Simulation summary

Crystal, Symmetry, Method, Result
monoclinic C₈H₁₄Cl₂Cu₂N₄S₂, "P2₁/c, no. 14", r2SCAN+rVV10 shifted to the HSE06 gap, calculated offset of the absorption onset above the band gap 0.00 eV; direct absorption edge (α = 10 μm⁻¹) 2.59 eV; direct contribution to the absorption coefficient at 589 nm 0.00 per μm; limiting efficiency of a 0.5-micrometre-thick solar cell based on the direct absorption spectrum 8.9 %
tetragonal Ba₃As₂ (barium arsenide), "I4̄2d, no. 122", r2SCAN+rVV10 shifted to the HSE06 gap, calculated offset of the absorption onset above the band gap 0.21 eV; direct absorption edge (α = 10 μm⁻¹) 2.05 eV; direct contribution to the absorption coefficient at 589 nm 11 per μm; limiting efficiency of a 0.5-micrometre-thick solar cell based on the direct absorption spectrum 15.8 %
CdTeAt, C2/m, r2SCAN+rVV10 shifted to the HSE06 gap, calculated offset of the absorption onset above the band gap 0.62 eV; direct absorption edge (α = 10 μm⁻¹) 2.78 eV; direct contribution to the absorption coefficient at 589 nm 0.72 per μm; limiting efficiency of a 0.5-micrometre-thick solar cell based on the direct absorption spectrum 14.4 %
monoclinic Mo₂Cr₂LaSr₃O₁₂, "Pm, no. 6", r2SCAN+U shifted to the HSE06 gap, calculated offset of the absorption onset above the band gap 0.55 eV; direct absorption edge (α = 10 μm⁻¹) 1.37 eV; direct contribution to the absorption coefficient at 589 nm 1.1 per μm; limiting efficiency of a 0.5-micrometre-thick solar cell based on the direct absorption spectrum 11.3 %
monoclinic TaTl₂LiS₄, "C2, no. 5", r2SCAN+rVV10 shifted to the HSE06 gap, calculated offset of the absorption onset above the band gap 0.29 eV; direct absorption edge (α = 10 μm⁻¹) 3.24 eV; direct contribution to the absorption coefficient at 589 nm 0.00 per μm; limiting efficiency of a 0.5-micrometre-thick solar cell based on the direct absorption spectrum 6.0 %
monoclinic BiYTe₃, "P2₁/m, no. 11", r2SCAN shifted to the HSE06 gap + spin-orbit coupling, calculated offset of the absorption onset above the band gap 0.33 eV; direct absorption edge (α = 10 μm⁻¹) 1.26 eV; direct contribution to the absorption coefficient at 589 nm 24 per μm; limiting efficiency of a 0.5-micrometre-thick solar cell based on the direct absorption spectrum 15.8 %
monoclinic PaSr₂Tl₃Te₆, "C2/m, no. 12", r2SCAN+rVV10 shifted to the HSE06 gap, calculated offset of the absorption onset above the band gap 0.64 eV; direct absorption edge (α = 10 μm⁻¹) 2.50 eV; direct contribution to the absorption coefficient at 589 nm 0.27 per μm; limiting efficiency of a 0.5-micrometre-thick solar cell based on the direct absorption spectrum 13.1 %
hexagonal BeNaAs, "P6₃/mmc, no. 194", r2SCAN shifted to the HSE06 gap, calculated offset of the absorption onset above the band gap 0.58 eV; direct absorption edge (α = 10 μm⁻¹) 2.65 eV; direct contribution to the absorption coefficient at 589 nm 0.00 per μm; limiting efficiency of a 0.5-micrometre-thick solar cell based on the direct absorption spectrum 12.3 %
rhombohedral In₄BiNaS₈, "R3m, no. 160", r2SCAN+rVV10 shifted to the HSE06 gap, calculated offset of the absorption onset above the band gap 1.25 eV; direct absorption edge (α = 10 μm⁻¹) 2.91 eV; direct contribution to the absorption coefficient at 589 nm 2.0 per μm; limiting efficiency of a 0.5-micrometre-thick solar cell based on the direct absorption spectrum 6.3 %
tetragonal ZnTlLiS₂, "I4̄m2, no. 119", r2SCAN shifted to the HSE06 gap, calculated offset of the absorption onset above the band gap 0.16 eV; direct absorption edge (α = 10 μm⁻¹) 3.36 eV; direct contribution to the absorption coefficient at 589 nm 0.00 per μm; limiting efficiency of a 0.5-micrometre-thick solar cell based on the direct absorption spectrum 8.3 %
monoclinic PuLaN₂I, "P2₁/m, no. 11", r2SCAN shifted to the HSE06 gap, calculated offset of the absorption onset above the band gap 0.00 eV; direct absorption edge (α = 10 μm⁻¹) 2.07 eV; limiting efficiency of a 0.5-micrometre-thick solar cell based on the direct absorption spectrum 23.3 %
monoclinic Np₂PdLi₃S₆, "C2/m, no. 12", r2SCAN shifted to the HSE06 gap, calculated offset of the absorption onset above the band gap 0.07 eV; direct absorption edge (α = 10 μm⁻¹) 1.52 eV; direct contribution to the absorption coefficient at 589 nm 24 per μm; limiting efficiency of a 0.5-micrometre-thick solar cell based on the direct absorption spectrum 30.8 %
LaSe2, P4bm, r2SCAN+rVV10 shifted to the HSE06 gap, calculated offset of the absorption onset above the band gap 0.77 eV; direct absorption edge (α = 10 μm⁻¹) 1.81 eV; direct contribution to the absorption coefficient at 589 nm 40 per μm; limiting efficiency of a 0.5-micrometre-thick solar cell based on the direct absorption spectrum 11.5 %
monoclinic MnCl₃ (manganese(III) chloride), "C2/c, no. 15", r2SCAN+U+rVV10 shifted to the HSE06 gap, calculated offset of the absorption onset above the band gap 0.01 eV; direct absorption edge (α = 10 μm⁻¹) 2.72 eV; direct contribution to the absorption coefficient at 589 nm 0.00 per μm; limiting efficiency of a 0.5-micrometre-thick solar cell based on the direct absorption spectrum 15.4 %
NaGa2PaCl8, P2/m, r2SCAN+rVV10 shifted to the HSE06 gap, calculated offset of the absorption onset above the band gap 0.25 eV; direct absorption edge (α = 10 μm⁻¹) 2.24 eV; direct contribution to the absorption coefficient at 589 nm 0.88 per μm; limiting efficiency of a 0.5-micrometre-thick solar cell based on the direct absorption spectrum 18.0 %
tetragonal RhFeCuS₄, "P4₁22, no. 91", r2SCAN shifted to the HSE06 gap, calculated offset of the absorption onset above the band gap 0.36 eV; direct absorption edge (α = 10 μm⁻¹) 0.71 eV; direct contribution to the absorption coefficient at 589 nm 33 per μm; limiting efficiency of a 0.5-micrometre-thick solar cell based on the direct absorption spectrum 1.1 %